- Si vacancy with added 3 H near the interface of SiO2 on 4H-SiC(11-20), 2.3 Å into the 4H-SiC from interface 1: HSE06 (remark: one site in one model; not checked against measurements) binding energy (positive if bound) relative to 3 free H atoms (Fermi level at the CBM of 4H-SiC) 11.64 eV